{"compound": "rhombohedral Al2B4N5P", "space_group": "R3, No. 146", "system": "ultrathin sheet, 1 ML", "method": "PET-MAD-S 1.6+D3(BJ) (machine-learned potential)", "cleavage energy [J/m²]": 0.4}
{"compound": "GeSiC", "space_group": "P1", "system": "Pb substituting for Ge (site 3 of 4), 1 in 8", "method": "DFT-HSE06", "density of states within about 0.4 eV of the Fermi level [states/eV per atom]": 0.099}
{"compound": "hexagonal Mg2Tl(10-10)", "space_group": "P-62m, No. 189", "system": "film thickness 21.1 Å", "method": "r2SCAN+D4", "density of states within about 0.2 eV of the Fermi level [states/eV per atom]": 0.333}
{"compound": "trigonal BaLa2Se3", "space_group": "P-3m1, No. 164", "method": "r2SCAN-L", "density of states within about 0.2 eV of the Fermi level [states/eV per atom]": 0.476}
{"compound": "Sc2Rh4ZnGa", "space_group": "P4/mmm", "method": "r2SCAN+SOC", "density of states within about 0.4 eV of the Fermi level [states/eV per atom]": 0.314}
{"compound": "orthorhombic BaSr2RhO5(100)", "space_group": "Immm, No. 71", "system": "film thickness 3.8 Å", "method": "HSEsol", "calculated band gap [eV]": 1.5}
{"compound": "orthorhombic Rb2KOCl", "space_group": "Cmcm, No. 63", "method": "DFT-PBEsol", "bulk modulus [GPa]": 19}
{"compound": "orthorhombic YNbN2O(010)", "space_group": "Pmc2_1, No. 26", "system": "film thickness 6.2 Å", "method": "HISS", "ionization potential [eV]": 6.3}